Computed values

When Cs3LaSc2S6 (Cm, no. 8) is calculated with r²SCAN, the Sc–neighbour distance averaged over the 6 closest atoms is 2.654 Å and the La–neighbour distance averaged over the 6 closest atoms is 2.884 Å.